DFT results

PET-MAD-S 1.6 (machine-learned potential) run on InGaAlAs3 [P3m1] finished: K_0 = 62 GPa
DFT (PBEsol) run on Cr2C [R-3m], (11-20) surface, 6.9 Å film finished: density of states within about 0.2 eV of the Fermi energy = 1.058 states/eV per atom, degree of spin polarisation around E_F = 6.14 %, maximum spin magnetic moment on a single atom = 0.929 μ_B
LAK run on MgVRuCo [F-43m] finished: density of states within about 0.4 eV of the Fermi energy = 0.382 states/eV per atom
DFT (r2SCAN) run on Ti3Ru [Cmcm], (010) surface, 4.4 Å film finished: E_surf = 2.1 J/m^2